Calculated properties

When H trapped at a vacancy of Mo in MoP in P-6m2 (H next to 2 Mo) is calculated with r²SCAN, the d_min(H-Mo) is 1.87 angstrom and the H–vacancy distance (vacancy on the nearest ideal Mo site) is 1.80 angstrom.

When a hydrogen interstitial defect in molybdenum nitride (MoN) in Pnma, No. 62 (alternative low-energy configuration, H coordinated to 3 Mo and 4 N, 1.73 Å from the closest Mo site of the defect-free lattice) is calculated with r²SCAN, the d_min(H-Mo) is 1.74 angstrom and the d_min(H-N) is 1.95 angstrom.

When H at the Σ13(510)[001] symmetric tilt GB in bcc Mo (interstitial, 3.95 solute atoms/nm²) is calculated with r²SCAN, the minimum H–Mo separation is 1.94 angstrom, the Bader charge qB of the H impurity is -0.46 e and the expansion normal to the boundary relative to the clean boundary is 0.05 angstrom.

We ran r²SCAN on a hydrogen interstitial defect in molybdenum carbide (Mo2C) in Pbcn, No. 60 (most stable position, H coordination: 6 Mo + 2 C) and found that its d_min(H-Mo) is 2.09 angstrom, its d_min(H-C) is 2.42 angstrom and its distance from H to the nearest ideal Mo lattice site is 2.07 angstrom.

When H trapped at a vacancy of Al in Mo3Al in Pm-3n (H next to 3 Mo) is calculated with r²SCAN, the d_min(H-Mo) is 1.95 angstrom and the H–vacancy distance (vacancy on the nearest ideal Al site) is 1.19 angstrom.